Crystal; Space group; Case; Method; Result
Ba2ZrSnO6; Fm-3m; -; r²SCAN; "lattice constant a 8.331 Å; density 6.669 g/cm³; mean distance to the nearest neighbour 2.248 Å"
CuGa3As2Se2; P-4m2; at 4.5 GPa; HSE; "lattice constant a 3.916 Å; lattice constant c 11.11 Å; density 5.655 g/cm³; mean distance to the nearest neighbour 2.394 Å; shortest distance from Ga to its first shell of neighbours 2.403 Å; longest distance from Ga to its first shell of neighbours 2.416 Å"